Computed values

| formula | symmetry | case | theory | remark | result |
|---|---|---|---|---|---|
| amorphous InGaZnO4 | - | In atom (neighbours O at 2.04, 2.08, 2.11, 2.14 and 2.19 Å; nearest metal Ga at 2.93 Å; 3.88 Å from the defect) at an O vacancy (charge +2; the missing O was bonded to 1 In and 2 Ga; nearest metals In at 2.1 Å, Ga at 2.6 Å, Ga at 2.7 Å, Ga at 2.8 Å and Zn at 3.0 Å) | LAK ΔSCF on r2SCAN geometries | not checked against measurements; a learned potential made the glass; includes a lasting rearrangement of the glass; without the cell's charged background, about 0.2 eV higher per unit of positive charge | core-level In 3d binding-energy shift (relative to its element's mean in the defect-free film) -0.18 eV |
| bare W(110) | - | reaction MoCl5 → MoCl4* + Cl* at a full inhibitor layer of hexanethiol (bound by HexSH → C6H13S* + ½ H2; 6.1 per nm²), 1.48 nm² cell, gas at 10 Pa | transition-state theory on rev-vdW-DF2//r2SCAN+rVV10 | not checked against measurements; each molecule is taken to wait as the bound ion; from a constrained structure, not a true saddle; the adsorbed precursor is ionized, so this holds only at about one per cell; the final products' energy is unknown; the inhibitors move aside, over an unknown barrier; the top may be a constrained point on the way into the layer; with estimated vibrations | log10 of the net rate per site in s⁻¹, ignoring competing reactions (250 °C) -30.5; log10 of the net rate per site in s⁻¹, ignoring competing reactions (400 °C) -23.9; log10 of the net rate per site in s⁻¹, ignoring competing reactions (550 °C) -19.7 |
| V_O with 2 added H near the m-HfO2(001)/a-SiO2 interface | - | d = 1.5 Å from interface 1 into m-HfO2 | DFT-HSE06 | one site in one model | net spin moment (charge state +1) 1 μB; largest Hirshfeld spin of one atom, on Hf (charge state +1) 0.61 μB |
| the reaction BBr3* → BBr2* + Br* on Mo(321) | - | - | harmonic transition-state theory on RPBE//rev-vdW-DF2 | no saddle, as the path falls straight to the products; a reactant or product has no intact minimum; further bonds break past the saddle | log10 of the backward rate constant in s⁻¹ (300 °C, per site at unit coverages) 2.6 |
| low-cristobalite SiO2 (101) facet terminated by single silanols at 4.9/nm² | - | C atom (in C4H12NOSi; bonded to 3 H and Si) of the adsorbed product of the step O-SiMe2(NMe2)* + N2O → O-SiMe(NMe2)(OMe)* + N2 (earlier: SiMe2(NMe2)2 binds at O-H and loses NMe2 as HNMe2), adsorption density 0.61 nm⁻² | r2SCAN ΔSCF on r2SCAN+rVV10 geometries | its lab check passed, but had no case like this; the product may have lower forms | core-level C 1s binding energy (from the vacuum level of the adsorbate-free surface, calibrated to one measured line) 290.39 eV |
| reaction 1/2 [RhCl(CO)2]2(g) + 2 AlI3(g) → RhAl(s) + AlClI2(g) + 2 CO(g) + 2 I2(g) | - | - | r2SCAN+rVV10//rev-vdW-DF2 | this method missed its lab check, putting depositions too far uphill | electronic reaction energy 2.39 eV; reaction free energy with each gas at 1 bar (200 °C) 0.72 eV; reaction free energy with each gas at 1 bar (300 °C) 0.41 eV; reaction free energy with each gas at 1 bar (400 °C) 0.10 eV |
| the gas-phase dissociation GeFI → GeI + F | - | - | r2SCAN-D4//ωB97X-D3(BJ) | not checked against measurements | bond dissociation energy at 0 K 5.27 eV |
| *CH2CH → *C2H2 + *H on TaSi2(10-12) (Si-terminated) | - | - | harmonic transition-state theory on optB88-vdW//rev-vdW-DF2 | the same calculation in rev-vdW-DF2 missed its lab check on barriers | log10 of the forward rate constant in s⁻¹ (200 °C) 7.2; log10 of the forward rate constant in s⁻¹ (300 °C) 8.2; log10 of the forward rate constant in s⁻¹ (400 °C) 8.9; log10 of the backward rate constant in s⁻¹ (300 °C, per site at unit coverages) 6.9 |
| adsorbed CH2OH on Sc–Si-terminated ScSi(010) (lattice constants ordered c < a < b) | - | - | r2SCAN+rVV10//rev-vdW-DF2 | the same calculation in rev-vdW-DF2 missed its lab check | formation energy (against CH4(g), H2O(g) and H2(g)) 0.62 eV |
| polar orthorhombic (space group No. 29) HfO2 co-substituted with Gd (12.5% of cation sites) and Si (6.25% of cation sites) plus compensating O-site vacancies (3.12% of O sites) | - | σ = 0, Hf26Gd4Si2O62 SQS (one configuration), monodomain, direction 1 = longest axis, direction 3 = +P defined from the fluorite structure | DFT (LDA) | not checked against measurements; the polar phase is strongly distorted; functionals disagree widely | piezoelectric constant e33 -1.46 C/m² |
| Tl-doped In2O3 (Ia-3, 6.25% of In sites substituted, 1.9×10²¹ cm⁻³) | - | neutral dopant in a periodic supercell, site coordinated by 6 O, undoped r2SCAN lattice parameters, site symmetry 2, without SOC | TASK on r2SCAN geometries | not checked against measurements; another form is close in energy, and other methods may prefer it | number of free carriers per dopant in the host's bands 0.00 |
| homogeneous gas reaction in which SiBr4 and AlCl3 swap ligands to yield SiBr3Cl and AlBrCl2 | - | - | ωB97M-V//ωB97X-D3(BJ) | - | Eckart tunneling factor at the highest transition state (100 °C) 1; Eckart tunneling factor at the highest transition state (200 °C) 1; Eckart tunneling factor at the highest transition state (300 °C) 1; Eckart tunneling factor at the highest transition state (400 °C) 1 |
| Na2HgPb | Cmcm | r2SCAN structure, axes c < b < a | r2SCAN + Boltzmann transport with a constant mean free path | this method missed its lab check; a component's sign depends on the scattering that is assumed; so anisotropic that a polycrystal's value can lie far from the mean | ordinary weak-field Hall coefficient at 295 K (negative if electron-like) (field along a) 13.7 ×10⁻¹⁰ m³/C; ordinary weak-field Hall coefficient at 295 K (negative if electron-like) (field along b) 74.6 ×10⁻¹⁰ m³/C; ordinary weak-field Hall coefficient at 295 K (negative if electron-like) (field along c) 68.0 ×10⁻¹⁰ m³/C; ordinary weak-field Hall coefficient at 295 K (negative if electron-like) (averaged over directions) 52.1 ×10⁻¹⁰ m³/C |
| gas-phase proton-transfer reaction MoO2I2 + HCOOH → MoO2(HCOO)I + HI | - | - | ωB97X-D3(BJ) | - | Mo-I distance (reacting bond in the first reactant) 2.57 Å; Mo-I Mayer bond order (reacting bond in the first reactant) 1.12; Hirshfeld charge on the Mo in the first reactant 0.75 e; H-O distance (reacting bond in the second reactant) 0.97 Å; H-O Mayer bond order (reacting bond in the second reactant) 0.95 |
| As-doped Ge (Fd-3m, 6.8×10²⁰ cm⁻³, 1.56 at.% substitutional As) | - | neutral dopants on a regular lattice, r2SCAN cell of the dopant-free crystal, SOC off, L valley used for the CBM | DFT-r2SCAN | not checked against measurements | Fermi level above the conduction band edge (undoped host with as many electrons in rigid bands) 0.409 eV; density of states at the Fermi level (undoped host with as many electrons in rigid bands) 4.4e+21 per eV per cm³ |
| reaction of HF with Sn(OH)2F–OSn(OH)3 (model compound for SnO2) that cleaves the Sn–O linkage in aqueous solution | - | with 3 extra explicit water molecules and 1 M etchant, route where the new group first attaches to the metal | PBE0-D3(BJ)/SMD//B3LYP-D4 | this method missed its lab check; includes the metal's uptake of water; the metal may hold too few waters; forms with a further bridge, which can be much lower, were left out | Gibbs energy of the reactant complex relative to the separated reactants (25 °C) -71.7 kJ/mol; Gibbs energy of the first transition state relative to the separated reactants (Sn-F forms and 2 H transfers, 25 °C) -51.3 kJ/mol; Gibbs energy of the intermediate relative to the separated reactants (with the bond whole and a new group other than water on the metal, 25 °C) -98.2 kJ/mol; Gibbs energy of the product complex relative to the separated reactants (25 °C) -88.9 kJ/mol |